Calculated properties

Mg6SSe4Te (P3m1) / HSE06@PBE / calculated band gap: 2.40 eV
AgSnBi (P-43m) / SevenNet-0 (machine-learned potential) / volume: 28.1 Å³ per atom
Zn2MnSrBaAs2O2 (I4mm), +0.5% biaxial strain parallel to (001) / BEEF-vdW / largest atomic spin magnetic moment: 4.253 μ_B
WNi4 (I4/m), +2.4% uniaxial strain along [110], other dimensions held / GGA-PBEsol / density of electronic states g(E) within roughly 0.2 eV on either side of the Fermi level: 0.937 states/eV per atom / ΔE vs. the undeformed cell: 7.512 meV per atom / σ_uniaxial (tensile > 0): 8.914 GPa